Simulation summary

VMnLiO4 (Cmcm)
functional: r²SCAN+U
mean force-constant self-term for Li: 61 N/m
mean force-constant self-term for Mn: 129 N/m
mean force-constant self-term for V: 783 N/m
mean force-constant self-term for O: 228 N/m

AgSe3I (Pmna)
functional: r²SCAN+rVV10
mean force-constant self-term for Ag: 42 N/m
mean force-constant self-term for Se: 122 N/m
mean force-constant self-term for I: 48 N/m

Hf2TiO6 (P42/mnm)
functional: r²SCAN
mean force-constant self-term for Hf: 338 N/m
mean force-constant self-term for Ti: 287 N/m
mean force-constant self-term for O: 209 N/m

AuBiO2 (P21/m)
functional: r²SCAN+rVV10
mean force-constant self-term for Bi: 179 N/m
mean force-constant self-term for Au: 203 N/m
mean force-constant self-term for O: 168 N/m

NbBa2Li3N4 (C2/c)
functional: r²SCAN
mean force-constant self-term for Li: 69 N/m
mean force-constant self-term for Ba: 93 N/m
mean force-constant self-term for Nb: 594 N/m
mean force-constant self-term for N: 175 N/m

MnCu4Sn (F-43m)
functional: r²SCAN
mean force-constant self-term for Mn: 59 N/m
mean force-constant self-term for Cu: 118 N/m
mean force-constant self-term for Sn: 94 N/m

AlLaTe3 (C2/m)
functional: r²SCAN+rVV10
mean force-constant self-term for La: 84 N/m
mean force-constant self-term for Al: 128 N/m
mean force-constant self-term for Te: 94 N/m

MgPt3O6 (Cmmm)
functional: r²SCAN
mean force-constant self-term for Mg: 91 N/m
mean force-constant self-term for Pt: 597 N/m
mean force-constant self-term for O: 289 N/m

Al11ZnLaO19 (P63mc)
functional: r²SCAN
mean force-constant self-term for La: 155 N/m
mean force-constant self-term for Zn: 227 N/m
mean force-constant self-term for Al: 360 N/m
mean force-constant self-term for O: 289 N/m

W4Gd2O15 (P21/c)
functional: r²SCAN
mean force-constant self-term for Gd: 210 N/m
mean force-constant self-term for W: 1031 N/m
mean force-constant self-term for O: 282 N/m

CaAl12Si4O27 (P-3)
functional: r²SCAN
mean force-constant self-term for Ca: 72 N/m
mean force-constant self-term for Al: 345 N/m
mean force-constant self-term for Si: 634 N/m
mean force-constant self-term for O: 324 N/m

VAl2GaO6 (R3)
functional: r²SCAN+U
mean force-constant self-term for Ga: 287 N/m
mean force-constant self-term for Al: 299 N/m
mean force-constant self-term for V: 354 N/m
mean force-constant self-term for O: 258 N/m

InCu2BS4 (I-4)
functional: r²SCAN
mean force-constant self-term for Cu: 60 N/m
mean force-constant self-term for In: 167 N/m
mean force-constant self-term for B: 200 N/m
mean force-constant self-term for S: 184 N/m

TiBa2S4 (Pnma)
functional: r²SCAN+rVV10
mean force-constant self-term for Ba: 58 N/m
mean force-constant self-term for Ti: 339 N/m
mean force-constant self-term for S: 113 N/m

pabstite (SnBaSi3O9)
functional: r²SCAN
mean force-constant self-term for Ba: 76 N/m
mean force-constant self-term for Sn: 473 N/m
mean force-constant self-term for Si: 751 N/m
mean force-constant self-term for O: 336 N/m

alpha-CsCl (Pm-3m)
functional: r²SCAN+rVV10
mean force-constant self-term for Cs: 31 N/m
mean force-constant self-term for Cl: 30 N/m

LiP5 (Pna21)
functional: r²SCAN
mean force-constant self-term for Li: 27 N/m
mean force-constant self-term for P: 193 N/m

MgMn2S4 (P2/m)
functional: r²SCAN
mean force-constant self-term for Mg: 94 N/m
mean force-constant self-term for Mn: 138 N/m
mean force-constant self-term for S: 120 N/m

Hf2S (dihafnium sulfide) (P63/mmc)
functional: r²SCAN
mean force-constant self-term for Hf: 181 N/m
mean force-constant self-term for S: 163 N/m

V2CaO4 (Fddd)
functional: r²SCAN+U
mean force-constant self-term for Ca: 179 N/m
mean force-constant self-term for V: 288 N/m
mean force-constant self-term for O: 197 N/m

Fe2SrO4 (P21/m)
functional: r²SCAN+U
mean force-constant self-term for Sr: 131 N/m
mean force-constant self-term for Fe: 242 N/m
mean force-constant self-term for O: 169 N/m

Ca2RuO4 (dicalcium ruthenate) (P21/c)
functional: r²SCAN
mean force-constant self-term for Ca: 117 N/m
mean force-constant self-term for Ru: 474 N/m
mean force-constant self-term for O: 166 N/m

Bi4O7 (P-1)
functional: r²SCAN
mean force-constant self-term for Bi: 245 N/m
mean force-constant self-term for O: 139 N/m

SmKS2 (R-3m)
functional: r²SCAN+rVV10
mean force-constant self-term for K: 41 N/m
mean force-constant self-term for Sm: 134 N/m
mean force-constant self-term for S: 93 N/m